Crystal, Space group, Case, Theory, Remark, Result
amorphous Al2O3 on amorphous SiO2, -, Al atom (bonded to 1 H at 1.68 Å and 4 O at 1.79 to 1.96 Å; bonded to the added H; 1.6 Å into the amorphous Al2O3 from the interface) at interstitial H (charge -1; 2.2 Å into the amorphous Al2O3 from the interface) in a stack, HSE06 ΔSCF, atoms' shifts narrowly missed their lab check; one small model of the interface; includes a wider rearrangement of the stack; the frozen core made Al's shifts 12% off in test molecules, core-level Al 2p binding-energy shift (relative to the mean line inside the amorphous Al2O3 without the defect) -0.18 eV
alpha-quartz SiO2, P3221, "Se on O's site, net spin 2 μB at charge +2 and 1 μB at charge +1, in a metastable form at charge +2", r²SCAN, such energies were too low in their lab check, vertical emission energy if radiative (electron capture at charge +2) 4.73 eV; vertical photoionization energy (hole release from charge +2) 1.87 eV
InGaZnO4 quenched into the amorphous state at 270 K ps⁻¹, -, "Zn atom (neighbours O at 2.01, 2.01, 2.06 and 2.06 Å; H at 2.02 Å; nearest metal Ga at 2.83 Å; 1.8 Å from the defect) at an O vacancy holding one H (charge 0; as H on metal; the missing O was bonded to 2 In, 1 Ga and 1 Zn; nearest metals Ga at 1.8 Å, Zn at 1.8 Å, In at 2.3 Å, In at 3.5 Å and In at 3.6 Å)", r²SCAN, not checked against measurements; a learned potential made the glass; the isotropic part lacks core polarization; this form is never the stable one in HSE06, isotropic ⁶⁷Zn hyperfine coupling 6.2 MHz; principal ⁶⁷Zn hyperfine value (smallest in size) 4.8 MHz; principal ⁶⁷Zn hyperfine value (middle in size) 5.9 MHz; principal ⁶⁷Zn hyperfine value (largest in size) 8.0 MHz
amorphous InGaZnO_x (In/Ga/Zn molar ratio 4/2/3), -, "O atom (bonded to 2 In and 2 Ga; 3.72 Å from the defect) at interstitial H (charge +1; as a hydroxyl; nearest metals Zn at 2.3 Å, Zn at 2.4 Å, Zn at 2.4 Å, In at 2.5 Å and Ga at 3.0 Å)", r²SCAN, "not checked against measurements; a learned potential made the glass; without the cell's charged background, about 0.2 eV higher per unit of positive charge; with the core hole its sign may differ", initial-state O 1s binding-energy shift (relative to its element's mean in the defect-free film) 0.90 eV; initial-state O 1s binding-energy shift (relative to the same atom without the defect) 0.08 eV
HF* → F* + H* on Si/Ti-terminated Ti5Si3(0001), -, -, r2SCAN+rVV10//rev-vdW-DF2, "not checked against measurements; run without spin, with rev-vdW-DF2's change with spin added; the program warned about an electronic state", reaction energy (each species adsorbed separately) -3.60 eV
NiAl, Pm-3m, V_Ni-V_Al divacancy, r2SCAN + transition-state theory with r2SCAN vibrations, this method missed its lab check on diffusion in compounds; its lowest form is 2 × Ni vacancy plus Ni on Al's site; a lower path may exist, log10 of the defect's own diffusion coefficient in cm²/s at 300 °C -15.8
wurtzite GaN with Mg on 4.17% of the cation sites and Si on 4.17% of the cation sites, -, "stress-free, one quasi-random Ga44Mg2Si2N48 cell", HSE06, the same calculation in r2SCAN+rVV10 missed its lab check, optical permittivity perpendicular to c 5.00; optical permittivity along c 5.14
"clean Mo(110) vs. a-Si3N4, σ(NH2) = 4.3 nm⁻², σ(NH) = 4.3 nm⁻²", -, "initial uptake of MoCl5 after the inhibitor benzotriazole (100 Pa; a layer with a one-molecule gap in each cell wherever it stays), precursor at 10 Pa", transition-state theory on rev-vdW-DF2//r2SCAN+rVV10 (no better than guessing on published processes), "this method missed its lab check on sticking probabilities; first steps on ideal surfaces, not a film's selectivity; one patch of a glass that a learned potential made; the slab has a lower form; this approach missed its lab check on selectivity; uptake on Mo(110) may be too high; uptake on Si3N4 is rough", log10 of the uptake rate on Mo(110) over that on Si3N4 (250 °C) 1.5; log10 of the uptake rate on Mo(110) over that on Si3N4 (400 °C) 2.2; log10 of the uptake rate on Mo(110) over that on Si3N4 (550 °C) 2.8